DFT results

With r²SCAN, we obtain for AlB2-type B₂Sc a crystal density of 3.67 g/cm3, a crystal binding energy relative to isolated atoms of 6.37 eV per atom and a DOS at EF of 0.283 per eV per atom. Experiment gives B2Sc (P6/mmm) a density of 3.642 g/cm³ (AlB2 type).

With r²SCAN, we obtain for orthorhombic AlCo₅Th₄Y₈ in Immm a crystal density of 7.23 g/cm3, an energy above the convex hull of competing phases of 23 meV atom⁻¹, a crystal binding energy relative to isolated atoms of 4.80 eV per atom and a DOS at EF of 0.72 per eV per atom.

With LDA, we obtain for hexagonal C₆Ge₂Mo₂Zr₅ in P6₃/mmc a crystal density of 7.31 g/cm3, an energy above the convex hull of competing phases of 51 meV atom⁻¹ and a DOS at EF of 0.37 per eV per atom.

With r²SCAN, we obtain for triclinic ordered Ga₁.₅Al₀.₅O₃ in P1̄ a crystal density of 5.42 g/cm3, an energy above the convex hull of competing phases of 3 meV atom⁻¹ and a crystal binding energy relative to isolated atoms of 5.30 eV per atom.